Computed values

formula & symmetry & system & functional & remark & result \\
\hline
clean Co(0001) & - & ordered monolayer of the amine C12H27N (R-NH2 → RNH2*, R = dodecyl), 4.76 × 10¹⁴ molecules/cm², 1 per cell & optB88-vdW on rev-vdW-DF2 geometries & not checked against measurements; noisy by about 0.05 eV & work function of the uncoated surface 5.24 eV \\
gas-phase reaction Si(nBu)Cl3 → SiCl3 + nBu & - & - & PBE0-D3(BJ) & - & bond dissociation enthalpy at 298 K 365.4 kJ/mol; reaction entropy at 298 K and 1 bar 199 J/(mol K) \\
first transition state in the aqueous cleavage of the Si-Si bond of SiH-Si across the dimer of a nine-atom cage cut from Si(100) and capped with H (a cluster model of silicon) by HF2⁻ & - & 3 further explicit waters, etchant at 1 mol/L, associative path; at this point: Si-F forms & ωB97M-V/SMD//B3LYP-D4 & - & Si-Si Wiberg bond order (bond to the leaving group) 0.96; intrinsic atomic orbital charge on the central Si 0.24 e; intrinsic atomic orbital charge on the leaving Si 0.07 e; Si-F Wiberg bond order (forming bond) 0.14 \\
TaN & P-6m2 & free-standing 0.75 nm diameter [2-1-10] nanowire, 12 atoms per repeat, as Ta6N6, 300 K, current along the wire & r²SCAN & not checked against measurements; magnetic here, unlike the bulk, perhaps spuriously; functionals differ widely on its moments & ballistic conductance 3.32 G₀; ballistic conductance per cross-sectional area 0.584 ×10¹⁵ S/m²; ratio to the bulk's ballistic conductance per area 16.3; ratio to the bulk's conductivity (at the same constant relaxation time) 17.7; share of the ballistic conductance in the majority spin channel 43 % \\
vitreous Si₂N₂O & - & one Ar atom, deepest energy well in a single cell, centered 3.21 Å from the closest atom of the undisturbed matrix, with a closest contact of 3.23 Å between Ar and O & r²SCAN on r²SCAN+rVV10 geometries & not checked against measurements; a learned potential made the glass & solution energy (from the free gas, negative if bound) -0.05 eV \\
an O vacancy in amorphous In-Ga-Zn oxide (In:Ga:Zn = 3:1:1) & - & 168-atom sample no. 5, Fermi level at the conduction band minimum, against ½O2 & DD-PBE0 & a learned potential made the glass; not checked against measurements; corrected for the glass's own relaxation & lowest formation energy plus long-range migration barrier (charge +2) 3.68 eV \\
second intermediate in the aqueous cleavage of the Si-N bond of Si(NHSiH3)(NH2)2-NH2 (a cluster model of silicon nitride) by HF with H3O⁺ & - & 3 further explicit waters, etchant at 1 mol/L, its parts already together, associative path; at this point: adduct & B3LYP-D4/C-PCM & - & Si-N distance (bond to the leaving group) 1.708 Å; Si-O distance (new bond) 1.672 Å; angle between the new bond and the bond to the leaving group 124 degrees \\
gaseous PtH(CH3)2(cod)Cl & - & cod: 1,5-cyclooctadiene & ωB97X-D3(BJ) & a species has a lower, rearranged form & dipole moment 6.33 D \\
δ-Pd2Al3 & P-3m1 & - & RPBE & not checked against measurements & product ρλ of resistivity and mean free path (constant mean free path, along a) 12.8 ×10⁻¹⁶ Ω m²; product ρλ of resistivity and mean free path (constant mean free path, along c) 18.7 ×10⁻¹⁶ Ω m²; product ρλ of resistivity and mean free path (constant mean free path, averaged over directions) 14.3 ×10⁻¹⁶ Ω m² \\
a-InGaZnO (In:Ga:Zn = 2:1:1) & - & O atom (bonded to 2 In and 1 Ga; 3.87 Å from the defect) at an O vacancy (charge 0; the missing O was bonded to 2 In and 2 Zn; nearest metals In at 1.3 Å, In at 1.8 Å, Zn at 2.3 Å, Zn at 2.7 Å and Ga at 3.5 Å) & r²SCAN & such values missed their lab check; a learned potential made the glass; includes a lasting rearrangement of the glass & quadrupole coupling C_Q of ¹⁷O 5.69 MHz; field-gradient asymmetry η 0.13 \\
gallium-doped TiO₂ anatase with interstitial lithium (1 Ga in place of Ti and 1 Li_int in 8 formula units) & - & most stable of the configurations tested, unstressed, P222 space group, axes in the ideal anatase setting with a ≤ b & r²SCAN+rVV10 & this method missed its lab check & soft-mode frequency along a 110 cm-1; soft-mode frequency along b 110 cm-1; soft-mode frequency along c 71 cm-1; soft-mode share of the ionic permittivity along a 0.11; soft-mode share of the ionic permittivity along b 0.11; soft-mode share of the ionic permittivity along c 0.24 \\
amorphous In-Ga-Zn oxide (In:Ga:Zn = 4:2:3) & - & In atom (neighbours O at 2.10, 2.21, 2.25 and 2.32 Å; H at 1.75 Å; nearest metal Ga at 3.06 Å; 1.75 Å from the defect) at interstitial H (charge -1; as H on metal; nearest metals In at 1.7 Å, In at 2.1 Å, Zn at 2.9 Å, Ga at 3.0 Å and In at 3.1 Å) & r²SCAN & not checked against measurements; a learned potential made the glass; usually not the lowest form at this charge; without the cell's charged background, about 0.2 eV higher per unit of positive charge; with the core hole its sign may differ & initial-state In 1s binding-energy shift (relative to its element's mean in the defect-free film) 0.21 eV; initial-state In 1s binding-energy shift (relative to the same atom without the defect) -0.01 eV \\